Computed values

BaDyAuSe3 [Cmcm] was studied in r2SCAN+rVV10 (remark: 4f moments left out), where its magnetic moment per atom equals 0.00 μB/atom.